Simulation summary

Task: estimate the PBE result for AuW [Pm-3m].
Answer: mean NN distance 2.799 Å, unit-cell edge length a 3.232 Å, mean bond length at the W site for 8-fold coordination 2.799 Å and mean bond length at the Au site for 8-fold coordination 2.799 Å